Computed values

We ran PET-MAD-S 1.6+D3(BJ) (machine-learned potential) on Bi2 Sb2 Se3 Te3 [No. 8] and found that its heat of formation is -0.26 eV per atom.
When Cl3 Cs2 F3 Ga2 [No. 160] is calculated with DFT (PBEsol), the heat of formation is -2.11 eV per atom.